First-principles data

When the (010) surface plane of monoclinic TiSiO$_4$ (space group P2$_1$/c) (8.8 Å film) is calculated with LDA+U, the ionization potential is 7.89 eV.
When the (010) surface of YInSe3 (space group P21/m) (6.2 Å film) is calculated with DFT-PBEsol, the ionization potential is 5.07 eV.
When a sheet of Sn5S6Se4 is calculated with DFT-HSE06, the ionization potential is 6.78 eV.
When the (100) surface plane of orthorhombic HgCd$_4$SSe$_4$ (space group Imm2) (6.4 Å film) is calculated with BLYP, the ionization potential is 5.32 eV.
We ran PBEsol+D3 on the (001) surface of HgSe (space group Pmmn) (6.4 Å film) and found that its ionization potential is 4.67 eV. When HgSe (F-43m) is measured, the ionisation energy is 5.8 eV (photoelectric threshold).
When the (010) surface plane of monoclinic Bi$_2$AgSe$_3$Cl (space group P2$_1$/m) (8.2 Å film) is calculated with MS1, the ionization potential is 5.18 eV.
When the (11-20) surface of Pb4SnS2Se3 (space group R-3m) (4.2 Å film) is calculated with DFT-PBEsol, the ionization potential is 4.64 eV.
We ran r2SCAN+rVV10 on the (100) surface plane of tetragonal SnAg$_2$BeSe$_4$ (space group I$\bar{4}$) (8.8 Å film) and found that its ionization potential is 5.12 eV.